Simulation summary

Compound & Case & Functional & Remark & C_Q (e²qQ/h) of ¹¹⁵In [MHz] \\
\hline
low-density amorphous InGaZnO$_{4}$ (5.53 g/cm³) & In atom (bonded to 5 O; 3.31 Å from the defect) at an O vacancy (charge +2; the missing O was bonded to 1 In and 2 Ga; nearest metals In at 2.1 Å, Ga at 2.6 Å, Ga at 2.6 Å, In at 3.3 Å and Zn at 3.4 Å) & HSE06 on r²SCAN geometries & such values missed their lab check, which had only other elements; a learned potential made the glass & 347 \\